{"formula": "V3WAl2C2", "sg": "P3m1", "case": "(11-20) surface, 5.8 Å film", "xc": "HSE06", "calculated band gap [eV]": 0.00}
{"formula": "intermetallic Au2In2SnBi", "sg": "R3m", "case": "(11-20) face, 9.3 Å film", "xc": "HSEsol", "calculated band gap [eV]": 0.00}
{"formula": "yttrium cobalt germanide YCoGe2", "sg": "Cmcm", "case": "(100) face, 4.1 Å film", "xc": "r2SCAN", "calculated band gap [eV]": 0.00}
{"formula": "intermetallic Pt2CuIn", "sg": "I4/mmm", "case": "(100) face, 6.0 Å film", "xc": "HSE12s", "calculated band gap [eV]": 0.00}
{"formula": "magnesium yttrium copper germanide Mg2YCu2Ge2", "sg": "R-3m", "case": "(11-20) face, 6.3 Å film", "xc": "HSE06", "calculated band gap [eV]": 0.00}
{"formula": "GeSi2N4", "sg": "Pm", "xc": "r2SCAN", "calculated band gap [eV]": 4.25}
{"formula": "Hf3ZrO", "sg": "Pm-3m", "xc": "HSE12s", "calculated band gap [eV]": 0.00}
{"formula": "intermetallic YbPt3", "sg": "Pm-3m", "case": "(111) face, 9.3 Å film", "xc": "HSE06", "calculated band gap [eV]": 0.00}